Calculated properties

formula & symmetry & case & method & surface energy [J/m2] \\
\hline
NiGa16Sn7O40 & Pmm2 & (101) surface, no spin & GGA-PBEsol & 0.96 \\